Simulation summary

With RPBE//r²SCAN+rVV10, we obtain for the etch step (*O)3Si(CH3) + HF(g) + H2O(g) → (*O)3SiF + CH4(g) + H2O(g) (HF replacing CH3, with H2O as the proton's relay) on non-crystalline SiO2 carrying 4.1 Si-CH3 moieties per nm² (Si site with initial Si-O bond lengths of 1.61, 1.64 and 1.66 Å and Si-C of 1.84 Å, cleavage of the 1.84 Å bond, 1.45 nm² surface cell) (remark: r2SCAN+rVV10 missed its lab check on barriers; a lower path may exist; may include the release of crowding strain; one patch of a glass that a learned potential made; one site of one small amorphous model) a barrier height ΔE‡ above the adsorbed pre-reaction complex of 2.17 eV, a barrier height relative to the separated reactants of 2.19 eV and an E_a,rev (from adsorbed products) of 3.80 eV.
Calculations on the gas-phase dissociative ionization e⁻ + Ni(CO)2(OH2) → Ni(CO)2⁺ + H2O + 2 e⁻ with r²SCAN-D4//ωB97X-D3(BJ) (remark: not checked against measurements; the double hybrid and the other functionals disagree) yield a thermochemical onset at 0 K of 9.00 eV.
Calculations on a surface Si atom (bonded to 3 Si, and to N of the adsorbate; 0.5 Å below the adsorbate-free surface's top heavy atom) beside intact adsorbed NH3 on adsorbate-free Si(100) with buckled Si-Si dimers in a p(2×2) arrangement (surface coverage 0.85 nm⁻²) with r²SCAN+rVV10 yield a Si-Si bond length (min) of 2.35 Å, a largest bond length d(Si–Si) of 2.41 Å and a Si(surface)-N(adsorbate) bond distance of 1.95 Å.
Calculations on the N-vacancy pair (N(O)–Va(O)) in monoclinic indium gallium zinc oxide (InGaZnO4) in P2/m, monoclinic (ordered cations, at the O sites with nearest neighbours 2 Ga + 2 Zn (d_avg = 1.99 Å) and 2 Ga + 2 Zn (d_avg = 2.03 Å), spin moment 1 μB in the 0 charge state and 0 μB in the -1 charge state) with HISS (remark: one charge is never the lowest (negative U); such values missed their lab check) yield a relaxation energy in charge state 0, from the equilibrium geometry of charge state -1 of 1.32 eV, a Huang–Rhys factor in charge state 0, starting from the geometry of charge state -1 of 57, an effective phonon energy at charge 0, 0/-1 configuration coordinate of 20 meV, a relaxation energy in charge state -1, from the equilibrium geometry of charge state 0 of 1.10 eV, a Huang–Rhys factor in charge state -1, starting from the geometry of charge state 0 of 43 and an effective phonon energy at charge -1, 0/-1 configuration coordinate of 21 meV.